Computed values

In experiments on HfS2 (CdI2 type, P-3m1), the electronic permittivity is 5.3 (in the basal plane, 298 K, infrared reflectance).
Q: What does r2SCAN give for cubic HfS2 (hafnium disulfide) (space group Pa-3)?
A: The optical dielectric constant is 11.08.

Q: What does r2SCAN give for monoclinic NaBeF3 (sodium trifluoroberyllate) (space group P21/c)?
A: The optical dielectric constant is 1.78.

Task: estimate the r2SCAN result for rhombohedral AcAgO2 (space group R-3m).
Answer: optical dielectric constant 4.23

Q: What does r2SCAN give for tetragonal RbNaMg2F6 (space group I4mm)?
A: The optical dielectric constant is 2.00, the lowest optical phonon frequency is -53 cm-1 and the maximum phonon frequency ω_max at Γ (with NAC) is 561 cm-1.

In experiments on ZrS2 (P-3m1), the electronic permittivity is 9.23 (CdI2 type, in the basal plane, 298 K, infrared reflectance).
Task: estimate the r2SCAN result for 1T-ZrS2 (space group P-3m1).
Answer: optical dielectric constant 7.53, lowest zone-centre optical mode frequency 158 cm-1, maximum phonon frequency ω_max at Γ (with NAC) 347 cm-1 and mean polar phonon frequency 159 cm-1

Task: estimate the HSE06 result for hexagonal KMoO3F (space group P-6m2).
Answer: optical dielectric constant 2.03, lowest zone-centre optical mode frequency -126 cm-1 and maximum phonon frequency ω_max at Γ (with NAC) 988 cm-1

Q: What does LDA give for RbBiTi2O6 (space group Amm2)?
A: The optical dielectric constant is 5.73, the lowest zone-centre optical mode frequency is 69 cm-1 and the maximum phonon frequency ω_max at Γ (with NAC) is 888 cm-1.

Task: estimate the r2SCAN result for double perovskite barium lutetium tantalate.
Answer: optical dielectric constant 4.35, lowest zone-centre optical mode frequency -7 cm-1 and maximum phonon frequency ω_max at Γ (with NAC) 825 cm-1

Task: estimate the r2SCAN result for monoclinic CsGeF3 (space group P21/m).
Answer: optical dielectric constant 2.32, lowest zone-centre optical mode frequency 35 cm-1 and maximum phonon frequency ω_max at Γ (with NAC) 580 cm-1

Q: What does r2SCAN give for rhombohedral Sn2GeBr6 (space group R-3m)?
A: The optical dielectric constant is 5.23.

Task: estimate the r2SCAN result for cubic LiCo4AlO8 (space group F-43m).
Answer: optical dielectric constant 5.80, lowest zone-centre optical mode frequency 240 cm-1, maximum phonon frequency ω_max at Γ (with NAC) 748 cm-1 and mean polar phonon frequency 548 cm-1

Q: What does r2SCAN give for tetragonal ScClF2 (space group P4/mmm)?
A: The optical dielectric constant is 2.60, the lowest optical phonon frequency is 79 cm-1, the maximum phonon frequency ω_max at Γ (with NAC) is 625 cm-1, the greatest of the three principal refractive indices is 1.77 and the largest principal component of the Born dynamical charge on scandium is 4.65 e.

Task: estimate the r2SCAN result for trigonal Ra2SrI6 (space group P-3m1).
Answer: optical dielectric constant 3.53

Task: estimate the r2SCAN result for PbBeGeO4 (space group I-4).
Answer: optical dielectric constant 3.92, lowest zone-centre optical mode frequency 63 cm-1, maximum phonon frequency ω_max at Γ (with NAC) 887 cm-1 and mean polar phonon frequency 69 cm-1

Task: estimate the r2SCAN result for orthorhombic HgZn2S3 (space group Imm2).
Answer: optical dielectric constant 6.38

Q: What does HSE06 give for orthorhombic Ra2SrF6 (space group Immm)?
A: The optical dielectric constant is 2.20, the lowest optical phonon frequency is 63 cm-1 and the frequency of the highest phonon mode is 336 cm-1.

Task: estimate the r2SCAN result for Ba2NdGaO5 (space group P21).
Answer: optical dielectric constant 3.81, lowest zone-centre optical mode frequency 48 cm-1, maximum phonon frequency ω_max at Γ (with NAC) 699 cm-1 and mean polar phonon frequency 94 cm-1

Measurements on V2O5 (Pmmn) find an electronic permittivity of 4.
Task: estimate the r2SCAN result for high-pressure δ-vanadium(V) oxide.
Answer: optical dielectric constant 7.94, lowest optical phonon frequency 103 cm-1, maximum phonon frequency ω_max at Γ (with NAC) 1008 cm-1, greatest of the three principal refractive indices 3.23 and largest principal component of the Born dynamical charge on vanadium 8.91 e

Q: What does r2SCAN give for tetragonal La2WO6 (space group I-42m)?
A: The optical dielectric constant is 3.76, the lowest zone-centre optical mode frequency is 46 cm-1 and the maximum phonon frequency ω_max at Γ (with NAC) is 986 cm-1.

Q: What does r2SCAN give for Ga2GeO5 (space group C2/m)?
A: The optical dielectric constant is 3.39, the lowest zone-centre optical mode frequency is 101 cm-1 and the maximum phonon frequency ω_max at Γ (with NAC) is 832 cm-1.

Q: What does r2SCAN give for cubic Cs2KTlF6 (space group Fm-3m)?
A: The optical dielectric constant is 2.27, the lowest zone-centre optical mode frequency is -35 cm-1 and the maximum phonon frequency ω_max at Γ (with NAC) is 476 cm-1.

Task: estimate the r2SCAN result for monoclinic Cs2TeO4 (cesium tellurate) (space group C2/m).
Answer: optical dielectric constant 2.65, lowest zone-centre optical mode frequency 33 cm-1 and maximum phonon frequency ω_max at Γ (with NAC) 818 cm-1

Task: estimate the r2SCAN result for hexagonal TlBaLaF6 (space group P-6).
Answer: optical dielectric constant 2.84, lowest optical phonon frequency 9 cm-1 and frequency of the highest phonon mode 386 cm-1

Task: estimate the r2SCAN result for Na2Be3Al2F14 (space group P1).
Answer: optical dielectric constant 1.73

In the lab, KN3 (I4/mcm) shows an electronic permittivity of 2.3.
Q: What does r2SCAN give for monoclinic KN3 (potassium azide) (space group C2/m)?
A: The optical dielectric constant is 2.42, the lowest zone-centre optical mode frequency is 119 cm-1 and the maximum phonon frequency ω_max at Γ (with NAC) is 2232 cm-1.

Q: What does r2SCAN give for cubic NaMgBO3 (space group P213)?
A: The optical dielectric constant is 2.36, the lowest optical phonon frequency is 143 cm-1, the maximum phonon frequency ω_max at Γ (with NAC) is 1391 cm-1 and the reciprocal effective permittivity for polarons (1/ε∞ − 1/ε0) is 0.252.

Task: estimate the r2SCAN result for PdTeIBr (space group P-1).
Answer: optical dielectric constant 13.15

When AgI (zinc blende, F-43m) is measured, the electronic permittivity is 4.72.
Q: What does r2SCAN give for AgI (space group P63/mmc)?
A: The optical dielectric constant is 6.50.

Q: What does r2SCAN give for Cs2CaF4 (space group I4/mmm)?
A: The optical dielectric constant is 2.24, the lowest optical phonon frequency is 54 cm-1 and the frequency of the highest phonon mode is 444 cm-1.

Q: What does r2SCAN give for monoclinic NaPO3 (sodium metaphosphate) (space group P21)?
A: The optical dielectric constant is 2.31.

When PbWO4 (I41/a) is measured, the electronic permittivity is 4.3 (single crystal, in the basal plane, 293 K, infrared reflectivity oscillator fit).
Q: What does HSE06 give for monoclinic PbWO4 (PWO) (space group P2/c)?
A: The optical dielectric constant is 4.39, the lowest zone-centre optical mode frequency is 32 cm-1 and the maximum phonon frequency ω_max at Γ (with NAC) is 948 cm-1.

Q: What does r2SCAN give for cubic RhAsSe (space group P213)?
A: The optical dielectric constant is 18.66.